DFT results

IrTiO4 (No. 13)
functional: r²SCAN
volume: 10.5 A^3/atom